{"compound": "Si migration along the Si¹⁺–Si¹⁺–O path at the Si(110)/SiO2 interface under -0.1% strain (model A, entry 61, Si–Si = 2.31 Å, ∠Si–O–Si = 150°)", "method": "r2SCAN (VASP, relaxed)", "formation energy referenced to the atom in crystalline Si [eV]": 4.41, "E_final − E_initial for the jump [eV]": -2.18}